Calculated properties

Compound	Space group	Method	Formation energy from the elements [eV per atom]
lithium indate (LiInO2)	#123	rev-vdW-DF2	-1.52